rVV10 gives an atomically thin sheet of Bi₂Sb₄Se₄Te₅ (No. 8) (1L) a CBM effective mass of 0.10 m_0. r2SCAN+rVV10 predicts that Ge on the As site (site 2 of 3) in Co₃MnLa₂As₄ (No. 115) (on 1 of 16 sublattice sites) (remark: not the ground state; doubtful: it includes the strain energy of another functional's geometry) has an energy of substitution of 0.31 eV. HSE06 gives Cu substituting for Rh in MgRhPtAl (F-43m) (1 in 8) a density of electronic states g(E) within roughly 0.4 eV on either side of the Fermi level of 0.291 states/eV per atom. r²SCAN gives a neutral In vacancy (site 6 of 6) in ZnIn6GeN8 (Pm) (32-atom cell, from the pure elements) a defect formation enthalpy ΔHf of 6.04 eV. r2SCAN+rVV10 gives ordered Ta₀.₃₇₅Nb₀.₆₂₅Co (No. 8) (remark: doubtful: it includes the strain energy of another functional's geometry) a formation enthalpy of -0.09 eV per atom. PBEsol predicts that K on the Sr site in InAu₄Sr (No. 216) (x_K = 25%) (remark: doubtful: the k-mesh, or the interpolation on it, may be too coarse) has an optical reflectance for 589 nm light of 67.29 %, an index of refraction n for 589 nm light of 1.841 and an optical constant k at λ = 589 nm of 3.800. HSE06 predicts that the neutral La vacancy in Ru₂LaGeN (No. 63) (30-atom supercell, referenced to the pure elements) (remark: doubtful: it includes the strain energy of another functional's geometry) has a defect formation enthalpy ΔHf of 4.96 eV. PBEsol gives Ru on the Nb site in Nb₂C (No. 164) (on 1 of 18 sublattice sites) a density of electronic states g(E) within roughly 0.4 eV on either side of the Fermi level of 0.509 states/eV per atom. PBEsol predicts that the (100) surface of Ag5Cu3 (I4mm) (3.9 Å film) has a work function φ of 4.61 eV. PBEsol predicts that a neutral Na vacancy (site 2 of 2) in Na2PbMnBr6 (R3) (30-atom cell) has a total spin magnetic moment of the cell of 14 μB and a max. atomic spin moment ms of 4.421 μB. HSE12 predicts that the (100) CdAg₂SiS₄ surface (No. 121) (5.5 Å thick film) has an IP of 6.80 eV. HSE06 predicts that the (100) ordered SnAs₀.₈P₀.₂ surface (No. 139) (6.0 Å thick film) (remark: doubtful: it includes the strain energy of another functional's geometry) has a surface energy γ of 0.60 J/m². HSE06 gives Pb on the In site in Ga₉In₂Mg (No. 123) (on 1 of 8 sublattice sites) (remark: doubtful: it includes the strain energy of another functional's geometry) an energy of substitution of 0.21 eV. r2SCAN+rVV10 gives the (100) PdCoP surface (No. 129) (3.6 Å thick film) a surface energy γ of 2.04 J/m². PBEsol gives the (001) Ga₃Pd₂Mg₂ surface (No. 12) (6.2 Å thick film) a calculated band-gap energy of 0.00 eV. r²SCAN predicts that Cr substituting for Mn in Mn2Fe4PdNi5 (P2/m) (1 in 4) (remark: doubtful) has an energy of substitution of 0.79 eV. HISS predicts that La substituting for U in UB2 (P6/mmm) (1 in 12) has a density of electronic states g(E) within roughly 0.4 eV on either side of the Fermi level of 0.393 states/eV per atom. PET-OMat-S (machine-learned potential) gives the (100) CrLi₂NaO₄ surface (No. 121) (10.0 Å thick film) a surface energy γ of 0.67 J/m². vdW-DF-C09 predicts that the (101̄0) Zn₂Sc surface (No. 194) (9.0 Å thick film) has a calculated band-gap energy of 0.00 eV. PBEsol gives La₂Y₂Sb₃Bi (No. 139) a formation enthalpy of -1.14 eV per atom. r2SCAN+SOC predicts that the neutral Pt vacancy (9-fold site) in Pt₃CaP (No. 12) (calculated in a cell of 30 atoms) has a density of electronic states g(E) within roughly 0.4 eV on either side of the Fermi level of 0.369 states/eV per atom. LDA gives Sb substituting for Te in MoSeTe (P63mc) (25% Sb) a calculated gap between the highest occupied and lowest unoccupied levels of 0.000 eV. BLYP predicts that S substituting for O in SrBi2O6 (P-31m) (1 in 18) (remark: doubtful: it includes the strain energy of another functional's geometry) has an energy of substitution of 2.06 eV. HISS+SOC predicts that ordered In₀.₂Al₀.₈Sb (No. 119) has a calculated band-gap energy of 1.60 eV.